Simulation summary

HSE06@PBE run on beta-PbF2, +3% biaxial strain in the (111) plane, other dimensions held finished: calculated band gap = 5.8 eV [experiment: unstrained PbF2 (cubic, Fm-3m): band gap = 5.0 eV]